Within HSE06 hybrid DFT, Mn substituting for Hf in Hf2Ta3Nb3C8 (C2/m) (1 in 4) is found to have a substitution energy of 3.63 eV.
Within r2SCAN meta-GGA, W_Zr in ZrRuRhGa (F-43m, #216) (1 in every 8 substituted) is found to have a substitution energy of 2.64 eV.